r2SCAN+rVV10 predicts that the etch step *GaF + HF(g) → *GaF-F + H (on 1 O), where F is shared with Ga (HF splitting its H-F bond; once the site has reacted with 1 HF) on bare (010) surface of β-Ga2O3 (simulation cell of 1.37 nm²) (remark: a surface atom is also pulled from its site; the surface is metastable, as it has a lower form) has a zero-point correction to the reaction energy (from the separated reactants to the product) of 0.06 eV.